Calculated properties

* SrAgTeF (P4/nmm, tetragonal), Te-site P, substitution level 1/8: r2SCAN+D3(BJ)-ATM (remark: doubtful) M_tot per cell 0.333 μ_B, largest on-site spin moment 0.098 μ_B